Calculated properties

PBE predicts that the (11$\bar{2}$0) surface plane of NiAs-type PtSb (4.2 Å thick) has an E$_{vac}$ − E$_{F}$ of 4.0 eV.
PBE predicts that the (11$\bar{2}$0) surface plane of hexagonal tungsten mononitride (P$\bar{6}$m2) (5.7 Å thick) has an E$_{vac}$ − E$_{F}$ of 4.5 eV. In the lab, WN (phase not stated) shows a work function of 5 eV (capacitor top electrode material).
SevenNet-0 (machine-learned potential) gives NbMo$_{2}$ (Fmmm) a formation energy of -0.1 eV atom⁻¹.
PBEsol predicts that a thin film exposing the (11$\bar{2}$0) face of scandium diboride (roughly 8 angstroms thick) (remark: doubtful) has a DOS near E$_{F}$ (about ±0.2 eV) of 0.355 states/eV per atom.
r2SCAN predicts that N substituting for C (site 4 of 7) in 21R-SiC (R3m) (14.3% N) (remark: doubtful) has a total magnetic moment per cell of 0.220 Bohr magnetons and a maximum local spin moment of 0.026 Bohr magnetons.
HSE06 predicts that an isolated sheet of 3R-tungsten disulfide (2 monolayers) (remark: doubtful) has an electron affinity (EA) of 3.6 eV.
r2SCAN+D3(BJ) gives a neutral Ge-on-Sn antisite (next to 3 Ge and 1 Sn) in Ge2Sn3 (C2/m) (30-atom cell, Sn-rich) an energy of formation of 0.2 eV.
PET-OMAD-S (machine-learned potential) predicts that a neutral Se$_\text{W}$ center (site 4 of 4) in W$_{4}$Se$_{7}$Te (Cm) (24-atom host supercell, chemical potentials taken from the elemental phases) (remark: doubtful: it includes the strain energy of another functional's geometry) has an energy of formation of 3.9 eV.
revPBE gives the (1 0 0) surface plane of HfTiSi$_{2}$ (Pmn2$_{1}$) (5.6 Å thick) a DOS near E$_{F}$ (about ±0.2 eV) of 0.505 states/eV per atom.
PW91 predicts that a Cl$_\text{Se}$ center (site 1 of 3) in Mg$_{4}$SSe$_{3}$ (R3m) (1-in-12 replacement) has a computed largest E$_{g}$ near the Fermi energy of 2.650 eV and a computed energy of the lowest unoccupied state relative to the highest occupied state of 0.000 eV.
LDA predicts that the (1 1 0) surface plane of L21 ZrCu$_{2}$Al (4.4 Å thick) has an E$_{vac}$ − E$_{F}$ of 4.3 eV.
PBE gives the (0 0 1) surface plane of stannous fluoride (P4$_{1}$2$_{1}$2) (19.3 Å thick) a mean NN distance of 2.106 Å, a geometric slab thickness excluding atomic radii of 17.16 Å and a min. internuclear distance of 2.092 Å.
PBE gives TaNbSi$_{2}$C$_{4}$ (P3m1) a DOS near E$_{F}$ (about ±0.4 eV) of 0.370 states/eV per atom.
r2SCAN predicts that cristobalite-type BAsO4 (I-4) has a length of lattice vector a of 4.495 Å and a lattice parameter c of 6.824 Å. As measured, it has a = 4.459, c = 6.796 Å (tetragonal).
PBE gives a Cu$_\text{Mg}$ center in perovskite potassium magnesium fluoride (Pm$\bar{3}$m) (with 25% copper) a total magnetic moment per cell of 1 Bohr magnetons and a maximum local spin moment of 0.762 Bohr magnetons.
HSE06 predicts that the (100) surface of Pb6S5Se (C2/m) (12.8 Å film) has a computed E$_{g}$^dir of 1.700 eV.